Computed values

rev-vdW-DF2 gives the band of the bend of SiH bonded to two Cl and Ge (the lower in wavenumber of 2 such; one mode per cell) at the reacting site after the step SiHCl3(g) → SiHCl2* + Cl* (at two bonded surface atoms (bare Ge and bare Ge)) on otherwise H-covered Si(110) (1.3 nm² cell) (remark: the product may have lower forms) a harmonic frequency of 713 cm-1.